Computed values

rhombohedral YSc2In2N5 (R-3m), -0.8% equibiaxial strain in (0001) / DFT-PBEsol / a-axis lattice constant 3.254 Å / c 39.95 Å / ρ_calc 6.507 g/cm³ / average nearest-neighbor distance 2.283 Å / smallest first-neighbour distance of yttrium 2.365 Å / first-shell Y bond distance (max.) 2.365 Å
wurtzite BN, under biaxial strain of +3% in the (0001) plane, other dimensions fixed / GLLB-SC / calculated energy gap 8.0 eV; vs experimental value: unstrained BN (hexagonal (α-BN), P63/mmc): band gap 6.0 eV (approximate)
trigonal YInGa2O6 (P-3m1) / SCAN / calculated energy gap 2.4 eV
Ga3P2As (P3m1) / PET-OMat-S (machine-learned potential) / volume per atom 22 Å3/atom
hexagonal Co5Cu (P-6m2), +1.5% equibiaxial strain in (0001) / DFT-PBE / magnetic moment 1.3 μB/atom
trigonal Si2GeSn (P3m1) / PET-OMAD-S (machine-learned potential) (remark: without LO-TO splitting) / maximum zone-center phonon frequency (no LO-TO splitting) 435 cm^-1
HfPd4AuZn2 (R-3m) / PET-MAD-S 1.6 (machine-learned potential) (remark: without LO-TO splitting) / maximum zone-center phonon frequency (no LO-TO splitting) 162 cm^-1
hexagonal FeSe (P6_3/mmc), 3 GPa / WC / electronic density of states near the Fermi level (within about 0.2 eV) 1.040 states/eV per atom / mean Fermi speed 3.139 10⁵ m/s / spin polarization P close to the Fermi level -43.96 % / highest spin moment of any atom 2.425 Bohr magnetons
tetragonal TiFePd3Ni3 (P-4m2) / SevenNet-l3i5 (machine-learned potential) / formation enthalpy -0.3 eV atom⁻¹
trigonal NbSn2S3Se3 (P3m1), -4.5% equibiaxial strain in (0001) / DFT (LDA) (remark: doubtful: it includes the strain energy of another functional's geometry) / E_strain 35.23 meV atom⁻¹
TiTa2NbAl12 (Pmmm) / rSCAN (remark: doubtful: it includes the strain energy of another functional's geometry) / formation enthalpy -0.4 eV atom⁻¹
trigonal SnSiGe2 (P3m1), 3 GPa / DFT (LDA) / electronic density of states near the Fermi level (within about 0.2 eV) 0.068 states/eV per atom
Li7Mn4CoO12 (C2) / DFT (LDA) (remark: not the ground state) / magnetic moment 0.6 μB/atom
InGaPSb (Pmm2) / PBEsol+D3(BJ) (remark: without LO-TO splitting) / maximum zone-center phonon frequency (no LO-TO splitting) 316 cm^-1
orthorhombic Ag6ZnSi (Pmm2), +0.75% equibiaxial strain in (001) / DFT-PBE / electronic density of states near the Fermi level (within about 0.2 eV) 0.251 states/eV per atom / E_strain 0.812 meV atom⁻¹ / avg. in-plane stress (+ = tension) 1.028 GPa
trigonal LaEuO3 (P3m1) / hybrid DFT (HSE06) / magnetic moment 1.2 μB/atom